We ran MACE-MPA-0 (machine-learned potential) on rhombohedral ScCuSeTe (R3m) (uniaxial strain ∥ [112̄0]: -4.5%, transverse dimensions constant) and found that its strain energy per atom is 12.85 meV atom⁻¹ and its σ_uniaxial (tensile > 0) is -3.321 GPa.

When monoclinic Ta₂ZnO₆ (C2) (-2.4% isotropic strain within the (001) plane) is calculated with PET-MAD-S 1.6 (machine-learned potential), the strain energy per atom is 10.53 meV atom⁻¹ and the mean in-plane stress (negative in compression) is -5.600 GPa.

When rhombohedral Hg₃CdS₄ (R3m) (uniaxial strain ∥ [11̄00]: +2.4%, transverse dimensions constant) is calculated with r2SCAN, the strain energy per atom is 3.703 meV atom⁻¹ and the σ_uniaxial (tensile > 0) is 2.012 GPa.

When monoclinic Zn₄SeTe₂S (Cm) (-0.8% axial strain in the [001] direction) is calculated with Stillinger-Weber (force field), the strain energy per atom is 0.429 meV atom⁻¹ and the σ_uniaxial (tensile > 0) is -0.679 GPa.

We ran SevenNet-0 (machine-learned potential) on rhombohedral GdKTe₂ (R3̄m) (+1.5% axial strain in the [11̄00] direction) and found that its strain energy per atom is 0.825 meV atom⁻¹ and its σ_uniaxial (tensile > 0) is 0.490 GPa.

When anti-CdI2-type Ti₂O (P3̄m1) (+2.25% [0001]/[11̄00] shear strain) is calculated with PET-MAD-S 1.6 (machine-learned potential), the strain energy per atom is 2.319 meV atom⁻¹ and the shearing stress (τ) is 2.579 GPa.

When monoclinic MoW₅ (C2/m) (+2.4% isotropic strain within the (100) plane) is calculated with PET-OMat-S (machine-learned potential), the strain energy per atom is 28.89 meV atom⁻¹ and the mean in-plane stress (negative in compression) is 11.57 GPa.

We ran PBEsol on weberite-type Ag₂Te₂O₇ (-1.5% isotropic strain within the (001) plane) and found that its strain energy per atom is 3.709 meV atom⁻¹ and its mean in-plane stress (negative in compression) is -2.921 GPa.

We ran r²SCAN+rVV10 on r-BN (R3m) (+3% [11̄00]/[112̄0] shear strain) and found that its strain energy per atom is 9.035 meV atom⁻¹ and its shearing stress (τ) is 10.96 GPa.

We ran PET-OMat-S (machine-learned potential) on hexagonal GaInS₃ (P6₁) (uniaxial strain ∥ [0001]: -4.5%, transverse dimensions constant) and found that its strain energy per atom is 8.593 meV atom⁻¹ and its σ_uniaxial (tensile > 0) is -2.610 GPa.

We ran PET-OMat-S+D3(BJ) (machine-learned potential) on rhombohedral NbSeSH (R3m) (-4.5% axial strain in the [112̄0] direction) and found that its strain energy per atom is 22.22 meV atom⁻¹ and its σ_uniaxial (tensile > 0) is -10.62 GPa.

We ran PET-OMAD-S (machine-learned potential) on α-PbO₂ (uniaxial strain ∥ [001]: +1.6%, transverse dimensions constant) and found that its strain energy per atom is 1.855 meV atom⁻¹ and its σ_uniaxial (tensile > 0) is 2.654 GPa.

When tetragonal Ga₂Te₅ (I4/m) (+2.25% [001]/[100] shear strain) is calculated with r2SCAN, the strain energy per atom is 0.838 meV atom⁻¹ and the shearing stress (τ) is 0.363 GPa.

When ilmenite CdSnO3 (R-3) (-2% uniaxial strain along [11-20]) is calculated with r2SCAN, the strain energy per atom is 2.844 meV atom⁻¹ and the σ_uniaxial (tensile > 0) is -3.435 GPa.

When trigonal Pt₂SnSSe₅ (P3m1) (-3.6% equibiaxial strain in (0001), other strain components zero) is calculated with r²SCAN+D3(BJ), the strain energy per atom is 40.10 meV atom⁻¹ and the mean in-plane stress (negative in compression) is -8.529 GPa.

We ran PBEsol on Hg3SSe2 (P3m1) (-1% uniaxial strain along [0001]) and found that its strain energy per atom is 0.546 meV atom⁻¹ and its σ_uniaxial (tensile > 0) is -0.607 GPa.

We ran r2SCAN on monoclinic ScYN₂ (C2) (+2% isotropic strain within the (010) plane) and found that its strain energy per atom is 12.90 meV atom⁻¹ and its mean in-plane stress (negative in compression) is 7.912 GPa.

We ran PET-MAD-S 1.6 (machine-learned potential) on orthorhombic Cr₂TiHf₃Si₄ (Amm2) (+1% axial strain in the [100] direction) and found that its strain energy per atom is 0.703 meV atom⁻¹ and its σ_uniaxial (tensile > 0) is 1.550 GPa.

When tetragonal CaTiO3 (I4/mcm) (+0.75% shear strain between [100] and [001]) is calculated with PET-MAD-S 1.6 (machine-learned potential), the strain energy per atom is -3.965 meV atom⁻¹ and the shearing stress (τ) is 0.345 GPa.

When hexagonal CuCo₃CaB (P6/mmm) (+1.5% isotropic strain within the (0001) plane) is calculated with PET-OMat-S (machine-learned potential), the strain energy per atom is 2.970 meV atom⁻¹ and the mean in-plane stress (negative in compression) is 2.431 GPa.

We ran PET-OMat-S (machine-learned potential) on tetragonal GaIn₂Zr₃ (P4/mmm) (-1.5% axial strain in the [100] direction) and found that its strain energy per atom is 1.790 meV atom⁻¹ and its σ_uniaxial (tensile > 0) is -1.860 GPa.

When hexagonal IrFe₃ (P6₃/mmc) (+1.5% isotropic strain within the (0001) plane) is calculated with r2SCAN (remark: doubtful), the strain energy per atom is 10.11 meV atom⁻¹.

When monoclinic Sn₃Pd₈ (C2/m) (+3% axial strain in the [100] direction) is calculated with r2SCAN, the strain energy per atom is 3.026 meV atom⁻¹ and the σ_uniaxial (tensile > 0) is 2.050 GPa.

When La2Pd4Al3Si (P-4m2) (+2.4% biaxial strain in the (100) plane, other dimensions held) is calculated with r2SCAN, the strain energy per atom is 15.82 meV atom⁻¹ and the mean in-plane stress (negative in compression) is 5.216 GPa.

We ran EAM (force field) on rhombohedral Al₃CuCo₃ (R3m) (+1.5% axial strain in the [0001] direction) (remark: doubtful: it relaxed to a cell whose proportions differ from the given one's by over 8%) and found that its strain energy per atom is 1.253 meV atom⁻¹ and its σ_uniaxial (tensile > 0) is 1.940 GPa.

We ran PET-OMat-S (machine-learned potential) on CoIn3 (P42/mnm) (+2.25% uniaxial strain along [110]) and found that its strain energy per atom is 2.637 meV atom⁻¹ and its σ_uniaxial (tensile > 0) is 1.788 GPa.

We ran PBEsol on ZrAl3-type InPd₃ (+0.5% isotropic strain within the (001) plane) and found that its strain energy per atom is 0.268 meV atom⁻¹ and its mean in-plane stress (negative in compression) is 0.578 GPa.

We ran PBEsol on In5P2As3 (I-4m2) (+1.6% biaxial strain in the (110) plane) and found that its strain energy per atom is 3.233 meV atom⁻¹ and its mean in-plane stress (negative in compression) is 1.193 GPa.

When Mg2ZnBN3 (P63/mmc) (-2.25% biaxial strain in the (0001) plane) is calculated with PET-OMat-S (machine-learned potential), the strain energy per atom is 10.06 meV atom⁻¹ and the mean in-plane stress (negative in compression) is -5.964 GPa.

When monoclinic TaBiBa₂O₆ (+3% equibiaxial strain in (010), other strain components zero) is calculated with HSE06 (remark: doubtful: two programs disagree under PBEsol), the strain energy per atom is 25.12 meV atom⁻¹.

We ran PBEsol on rhombohedral Ga₄CdSb₄Se (R3m) (+1.6% isotropic strain within the (0001) plane) and found that its strain energy per atom is 4.551 meV atom⁻¹ and its mean in-plane stress (negative in compression) is 1.669 GPa.

We ran PBEsol on Ta2SnO6 (C2/c) (-1% uniaxial strain along [010]) and found that its strain energy per atom is 0.555 meV atom⁻¹ and its σ_uniaxial (tensile > 0) is -1.340 GPa.